Within DFT (PBEsol), nickel diffusion along the Σ5 (310)[001] symmetric tilt grain boundary in fcc copper (remark: the same calculation in r2SCAN missed its lab check) is found to have a segregation energy from the energetically most favorable site in bulk copper (negative if exothermic) of 0.00 eV.